Simulation summary

[RPBE//rev-vdW-DF2] reaction Al(Me-amd)I* → AlI* + Me-amd* on Al-terminated Ni2Al3(10-11), Me-amd: N,N'-dimethylacetamidinate (remark: this method puts whole depositions too far uphill): reaction energy (each species adsorbed separately) = -0.58 eV
[optB88-vdW//rev-vdW-DF2] reaction of adsorbed WO2Cl2 with adsorbed Si(CH3)3 to form adsorbed WO2Cl and SiCl(CH3)3 on W(110) (remark: this method puts whole depositions too far uphill; a pose with a barely broken bond is lower): reaction energy (each species adsorbed separately) = 0.68 eV
[rev-vdW-DF2] decomposition of SiH4* to SiH3* + H* over silicon-terminated tetragonal WSi2(112) with preadsorbed oxygen (14.5 atoms/nm²), surface cell area 1.24 nm² (remark: not checked against measurements; the surface itself rearranges; the layer rearranges into a lower form than its reference; the layer has a lower arrangement that the search missed; may include a further rebuilding of the surface): reaction energy (each species adsorbed separately) = -0.08 eV
[RPBE//rev-vdW-DF2] reaction Al(CH3O)* → Al* + CH3O* on Al-terminated D023-ZrAl3(110) (remark: this method puts whole depositions too far uphill): reaction energy (each species adsorbed separately) = -0.49 eV